- WSi₂P₄ [P6₃/mmc], (0001) slab: r²SCAN specific surface energy 0.03 J/m2
- MnZn7In16Sn8Sb31I [P1]: r2SCAN+rVV10 incompressibility 45 GPa